First-principles data

When the gas-phase reaction MoCpMe(CO)3 + NH3 → MoMe(NH2)(CO)3 + CpH is calculated with CCSD(T)//PBE0-D3(BJ) (remark: not checked against measurements; the barrier from the reactants' complex may be much higher), the activation enthalpy at 298 K (one step, from separated reactants) is 226.1 kJ/mol.
We ran PW6B95-D3(BJ)//ωB97X-D3(BJ) on TiBr4 + SiH4 → Ti(SiH3)Br3 + HBr (silylation, gas phase) (remark: not checked against measurements) and found that its activation enthalpy at 298 K (from separated reactants, singlet path) is 181.6 kJ/mol.
When the gas-phase reaction Cu(Me-amd) → CuH + CH3NC(CH3)NCH2 (Me-amd: N,N'-dimethylacetamidinate) is calculated with optB88-vdW//PBE0-D3(BJ) (remark: the same calculation in ωB97M-V missed its lab check on main-group barriers; the saddle lies below the separated products), the activation enthalpy at 298 K (one step) is 25.9 kJ/mol.
When the gas-phase reaction BiH2(SMe) → BiH + MeSH is calculated with ωB97M-V//PBE0-D3(BJ) (remark: not checked against measurements; the products need a change of spin), the activation enthalpy at 298 K (one step) is 122.1 kJ/mol, the Gibbs energy of activation at 298 K and 1 bar (one step) is 121 kJ/mol, the Gibbs energy of activation at 500 K and 1 bar (one step) is 121 kJ/mol and the Gibbs energy of activation at 700 K and 1 bar (one step) is 121 kJ/mol.
We ran ωB97M(2)//PBE0-D3(BJ) on the gas-phase reaction ZnCl(NEtMe) → ZnHCl + MeN=CHMe (remark: not checked against measurements) and found that its activation enthalpy at 298 K (one step) is 175.7 kJ/mol.
When the gas-phase reaction Si(CH3)3(NHSi(CH3)3) + Si(O)(OSiH3)3 → Si(CH2)(CH3)2(NHSi(CH3)3) + Si(OH)(OSiH3)3 (second reactant: a molecular model of a non-bridging oxygen, which is an Si-O radical; surface modeled: silica) is calculated with PW6B95-D3(BJ)//ωB97X-D3(BJ) (remark: not checked against measurements), the activation enthalpy at 298 K (from separated reactants, doublet path) is -36.2 kJ/mol.
We ran CCSD(T)//PBE0-D3(BJ) on the gas-phase reaction Al(CH2CHCH2)(CH3)2 → Al(CH3) + CH3CH2CHCH2 (remark: the same calculation in ωB97M-V missed its lab check on main-group barriers) and found that its activation enthalpy at 298 K (one step) is 249.2 kJ/mol.
We ran ωB97M(2)//PBE0-D3(BJ) on the gas-phase reaction Nb(OEt)5 + NH3 → Nb(NH2)(OEt)4 + EtOH (remark: not checked against measurements; the saddle lies below the separated products; the barrier from the reactants' complex may be much higher) and found that its activation enthalpy at 298 K (one step, from separated reactants) is 19.5 kJ/mol.
When the gas-phase reaction CH3N(CH3)CHO → HN(CH3)2 + CO is calculated with CCSD(T)//PBE0-D3(BJ) (remark: the same calculation in ωB97M-V missed its lab check on main-group barriers), the activation enthalpy at 298 K (one step) is 331.9 kJ/mol.
When the formation of Mo(NH2NH)(OH)F4 from MoOF4 and N2H4 via gas-phase addition is calculated with PW6B95-D3(BJ)//ωB97X-D3(BJ) (remark: not checked against measurements), the activation enthalpy at 298 K (from separated reactants, singlet path) is 51.0 kJ/mol.
When the gas-phase reaction Co(iPr-amd)2 → CoH(iPr-amd) + CH3CH(CH3)NC(CH3)NC(CH3)CH3 (iPr-amd: N,N'-diisopropylacetamidinate) is calculated with r²SCAN-D4//PBE0-D3(BJ) (remark: the same calculation in ωB97M-V missed its lab check on main-group barriers; the saddle lies below the separated products), the activation enthalpy at 298 K (one step) is 141.9 kJ/mol.
We ran PBE0-D3(BJ) on the gas-phase reaction Zn(OtBu)2 + NH3 → Zn(NH2)(OtBu) + tBuOH (remark: not checked against measurements; the saddle lies below the separated products; the reactants first form a complex; the barrier from the reactants' complex may be much higher) and found that its activation enthalpy at 298 K (one step, from separated reactants) is -11.6 kJ/mol and its activation entropy at 298 K and 1 bar (one step, from separated reactants) is -159 J/(mol K).
We ran PBE0-D3(BJ) on the gas-phase reaction Se(NEt2)2 → SeH(NEt2) + EtN=CHMe (remark: not checked against measurements) and found that its activation enthalpy at 298 K (one step) is 187.1 kJ/mol and its activation entropy at 298 K and 1 bar (one step) is 9 J/(mol K).
We ran rev-vdW-DF2//PBE0-D3(BJ) on the gas-phase reaction Ti(CH3CH(CH3)O)4 → Ti(CH3CH(CH3)O)3(CH3) + CH3CHO (remark: the same calculation in ωB97M-V missed its lab check on main-group barriers) and found that its activation enthalpy at 298 K (one step) is 215.1 kJ/mol.
When the gas-phase reaction MoOF3 + H2 → Mo(O)HF2 + HF is calculated with r²SCAN-D4//PBE0-D3(BJ) (remark: not checked against measurements), the activation enthalpy at 298 K (one step, from separated reactants) is 84.2 kJ/mol.
When the gas-phase reaction Ge(NMe2)2 → GeH(NMe2) + MeN=CH2 is calculated with ωB97M-V//PBE0-D3(BJ) (remark: not checked against measurements), the activation enthalpy at 298 K (one step) is 156.7 kJ/mol, the Gibbs energy of activation at 298 K and 1 bar (one step) is 155 kJ/mol, the Gibbs energy of activation at 500 K and 1 bar (one step) is 154 kJ/mol and the Gibbs energy of activation at 700 K and 1 bar (one step) is 153 kJ/mol.
When the gas-phase reaction Mg(NEtMe)2 + NH3 → Mg(NH2)(NEtMe) + HNEtMe is calculated with PBE0-D3(BJ) (remark: not checked against measurements; the saddle lies below the separated products; the reactants first form a complex; the barrier from the reactants' complex may be much higher), the activation enthalpy at 298 K (one step, from separated reactants) is -62.8 kJ/mol and the activation entropy at 298 K and 1 bar (one step, from separated reactants) is -153 J/(mol K).
When the gas-phase reaction HiPr-amd → CH3CH(CH3)NHC(CH3)NH + CH3CHCH2 (HiPr-amd: N,N'-diisopropylacetamidine) is calculated with ωB97M(2)//PBE0-D3(BJ) (remark: the same calculation in ωB97M-V missed its lab check on main-group barriers), the activation enthalpy at 298 K (one step) is 273.7 kJ/mol.
When the gas-phase reaction PH2(OMe) → PH3 + HCHO is calculated with PBE0-D3(BJ) (remark: not checked against measurements), the activation enthalpy at 298 K (one step) is 297.0 kJ/mol and the activation entropy at 298 K and 1 bar (one step) is -7 J/(mol K).
When the gas-phase reaction Sn(OtBu)4 + NH3 → Sn(NH2)(OtBu)3 + tBuOH is calculated with ωB97M(2)//PBE0-D3(BJ) (remark: not checked against measurements; the barrier from the reactants' complex may be much higher), the activation enthalpy at 298 K (one step, from separated reactants) is 36.6 kJ/mol.
When the gas-phase protolysis WOF4 + N2H4 → WO(NH2NH)F3 + HF is calculated with r²SCAN-D4//ωB97X-D3(BJ) (remark: the same calculation in ωB97M-V missed its lab check on activation energies; the saddle lies below the separated products), the activation enthalpy at 298 K (from separated reactants, singlet path) is -7.6 kJ/mol.
When the gas-phase reaction SiH3(NsBu2) + NH3 → SiH3(NH2) + HNsBu2 is calculated with ωB97M-V//PBE0-D3(BJ) (remark: not checked against measurements; the barrier from the reactants' complex may be much higher), the activation enthalpy at 298 K (one step, from separated reactants) is 116.5 kJ/mol, the Gibbs energy of activation at 298 K and 1 bar (one step, from separated reactants) is 169 kJ/mol, the Gibbs energy of activation at 500 K and 1 bar (one step, from separated reactants) is 204 kJ/mol and the Gibbs energy of activation at 700 K and 1 bar (one step, from separated reactants) is 238 kJ/mol.
When the gas-phase reaction SnH3Cl → SnH2 + HCl is calculated with r²SCAN-D4//PBE0-D3(BJ) (remark: not checked against measurements), the activation enthalpy at 298 K (one step) is 179.2 kJ/mol.
When the gas-phase reaction HCOOH → H2O + CO is calculated with RPBE//PBE0-D3(BJ) (remark: the same calculation in ωB97M-V missed its lab check on main-group barriers), the activation enthalpy at 298 K (one step) is 247.1 kJ/mol.